{"compound": "NiRuTaO6", "space_group": "Cmmm", "method": "r2SCAN+U", "largest atomic moment [μB]": 1.67, "magnetisation [T]": 0.00, "lead of parallel spins over the best other order [meV per magnetic atom]": -97}
{"compound": "monoclinic Al2HfTe5", "space_group": "P21/m, no. 11", "method": "r2SCAN+rVV10", "density [g/cm³]": 5.58, "energy above competing phases [meV/atom]": 19, "cohesive energy [eV/atom]": 4.01, "states at Fermi level [per eV per atom]": 0.12}
{"compound": "tetragonal Zn9Be2Mn2As2Te10", "space_group": "P-4m2, no. 115", "system": "(201) surface", "method": "r2SCAN+rVV10", "remark": "may be polar", "surface energy [J/m²]": 0.6}
{"compound": "Ir2AsO5", "space_group": "P21/c", "method": "r2SCAN+rVV10", "formation energy [eV per atom]": -0.9}
{"compound": "rhombohedral Cs4HgP2", "space_group": "R-3m, no. 166", "method": "r2SCAN+rVV10", "density [g/cm³]": 4.31, "energy above competing phases [meV/atom]": -58, "cohesive energy [eV/atom]": 2.06}
{"compound": "Ca2SiO4", "space_group": "P4/mmm", "system": "(110) surface", "method": "r2SCAN meta-GGA", "surface energy [J/m²]": 0.9}
{"compound": "AgCuSb2Te2S2", "space_group": "Cmc21", "method": "vdW-DF3-opt2", "volume [Å³ per atom]": 25}
{"compound": "Hf3TaRh", "space_group": "I4mm", "method": "r2SCAN meta-GGA", "density [g/cm³]": 14.16, "energy above competing phases [meV/atom]": 85, "cohesive energy [eV/atom]": 6.80, "states at Fermi level [per eV per atom]": 1.26}